formula & system & functional & remark & result \\
\hline
freestanding Hf0.5Zr0.5O2 membrane with (001) faces and 6 cation layers, derived from the antipolar orthorhombic Pbca polymorph & indexed on a 10.0 × 5.2 × 5.1 Å cell, Hf and Zr in alternate planes, bare, doped with 1 Ti for Hf per 53 Å² cell, dopants in the middle layers & LDA on r2SCAN+rVV10 geometries & not checked against measurements & dopant solution energy (rutile TiO2 consumed, monoclinic HfO2 formed) 0.455 eV per Ti; vacuum-level step change abs(ΔE_vac(doped) − ΔE_vac(undoped)) 0.02 eV \\
a free-standing (010) film of 6 cation layers cut from polar orthorhombic (Pca21) ZrO2 & polar axis c, 2×1 cell, bare, doped with 1 Ti for Zr per 54 Å² cell, dopants in the second cation layer & PBEsol on r2SCAN+rVV10 geometries & not checked against measurements & dopant solution energy (rutile TiO2 consumed, monoclinic ZrO2 formed) -0.292 eV per Ti; change in E_vac(dopant side) − E_vac(far side) due to doping -0.17 eV \\